We ran DFT (PBEsol) on Sc2FeBiO6 (R3) and found that its maximum atom-resolved spin moment is 4.132 μB.
We ran HSE06 hybrid DFT on cubic RuSrO3 (Pm-3m, no. 221) (at 7.5 GPa) and found that its maximum atom-resolved spin moment is 1.097 μB. When RuSrO3 (perovskite, Pnma) at ambient pressure is measured, the ordered moment is 1.4 μB (for Ru, neutron diffraction).
When ZrVN2 (Pmm2) is calculated with HSE06 hybrid DFT, the maximum atom-resolved spin moment is 0.879 μB.
When tetragonal MoO2 is calculated with HSEsol, the maximum atom-resolved spin moment is 1.192 μB.